1. B$_{4}$N$_{3}$P (#12): rVV10 formation energy -0.6 eV/atom
2. SrHfS$_{3}$ (#99): DFT-PBEsol formation energy -1.7 eV/atom
3. Ru$_{4}$Ir$_{3}$ (#166): DFT (LDA) (remark: doubtful: it includes the strain energy of another functional's geometry) formation energy 0.0 eV/atom
4. Y$_{3}$Sc$_{2}$AlN$_{6}$ (#8): AM05 (remark: doubtful: it includes the strain energy of another functional's geometry) formation energy -1.6 eV/atom